Simulation summary

Within DFT-HSE06, Rh4NiPt3Ge4 (space group P-43m) is found to have a density of states within about 0.4 eV of the Fermi energy of 0.322 states/eV per atom, a maximum zone-centre vibrational frequency of the computational cell of 275.3 1/cm and a ΔE_mix vs. F-43m RhPtGe and F-43m RhNiGe of 8.830 meV/atom.

Within HSEsol+SOC, Ta3V2CN4 (space group P-6m2) is found to have a density of states within about 0.4 eV of the Fermi energy of 0.289 states/eV per atom.

A neutral carbon vacancy defect (VC) in CrHfCN (space group Cm) (32-atom supercell, referenced to the pure elements) was studied in r2SCAN+rVV10 (remark: doubtful: it includes the strain energy of another functional's geometry), where its formation energy E_f equals 1.81 eV.

Within rev-vdW-DF2, Ba2SrPd (space group Immm) (remark: doubtful) is found to have an average band velocity magnitude at EF of 3.061 10⁵ m/s.

TaWN (space group P4/nmm) was studied in M11-L, where its density of states within about 0.4 eV of the Fermi energy equals 0.254 states/eV per atom.

A palladium-on-silver substitution (PdAg) (next to 10 Ag and 2 As) in Ag8As (space group I4/mmm) (substitution level 1/24) was studied in DFT-r2SCAN, where its ΔE_sub equals -0.43 eV.

Within DFT-PBEsol, a nitrogen-on-oxygen substitution (NO) (4-fold site) in KCrS2O8 (space group P-3) (substitution level 1/24) is found to have a total spin magnetic moment of the cell of 8 μ_B and a largest local spin magnetic moment μ_spin of 2.288 μ_B.

Within HLE17, a neutral terbium vacancy defect (VTb) in NaTbS2 (space group R-3m) (simulation box of 28 atoms) (remark: doubtful) is found to have a total spin magnetic moment of the cell of 38.86 μ_B and a largest local spin magnetic moment μ_spin of 5.514 μ_B.